Simulation summary

With r2SCAN with spin-orbit coupling, we obtain for B3 beryllium telluride a valley splitting at the valence band maximum (r2SCAN) of 0.000 meV.

Calculations on cubic Cd3BeTe4 (P-43m) with r2SCAN with spin-orbit coupling yield a valley splitting at the valence band maximum (r2SCAN) of 0.000 meV.

With r2SCAN with spin-orbit coupling, we obtain for cubic Cd4Te3Se (P-43m) a valley splitting at the valence band maximum (r2SCAN) of 0.000 meV.

Calculations on CdZn3Te4 (P-43m) with r2SCAN with spin-orbit coupling yield a valley splitting at the valence band maximum (r2SCAN) of 0.000 meV.

Calculations on Ag2In2Te3S (C2) with r2SCAN with spin-orbit coupling yield a valley splitting at the valence band maximum (r2SCAN) of 0.000 meV.

With r2SCAN with spin-orbit coupling, we obtain for monoclinic Mg2Sn2Sb3P (C2) a valley splitting at the valence band maximum (r2SCAN) of 0.000 meV.